Compound; Symmetry; System; Functional; Remark; Result
luzonite-type InGa3N4; -; -; r²SCANh; -; volume per atom 12.2 Å³/atom
zirconium cadmium nitride Zr3CdN; Pm-3m; -; r2SCAN; -; "ρ_calc 7.30 g/cc; decomposition energy ΔEd (compound minus competing phases) 24 meV/atom; cohesive energy per atom 5.48 eV per atom; Fermi-level density of states 0.52 per eV per atom"
lanthanum yttrium copper oxide La7YCu16O32; C2; -; HSE06; the magnetic order is undecided; "largest site-resolved magnetic moment 0.71 Bohr magnetons; μ_0M_s 0.00 T; energy of the lowest non-ferromagnetic order relative to the ferromagnetic state -1 meV per magnetic atom"
strontium lanthanum chloride SrLaCl5; C2/c; (1 1 0) face; r2SCAN; -; surface energy per unit area 0.24 J m-2
Sb4Te3S3; Pmc21; -; r2SCAN; -; ε_elec from r2SCAN 17.89
strontium hafnium sulfide Sr2Hf3S8; C2/m; neutral vacancy on the S sublattice (VS); r2SCAN; -; vacancy-induced change in total magnetic moment 0.75 Bohr magnetons
rhombohedral CrCl3; R-3; -; r²SCAN+U+rVV10; -; exfoliation energy per unit area 13.0 meV/Å²
Ge5Te4Se; I4/mmm; -; HSE06+D3; -; magnetic moment 0.00 μB per atom